Computed values

the gas-phase dissociative electron attachment e⁻ + SiFBr → SiBr + F⁻ / B2GP-PLYP-D3(BJ)//ωB97X-D3(BJ) (remark: not checked against measurements) / thermochemical threshold at 0 K: 2.84 eV